Simulation summary

When hcp Ag (P63/mmc) is calculated with vdW-DF-cx, the lowest zone-center optical phonon frequency (negative if imaginary) is 75.11 1/cm.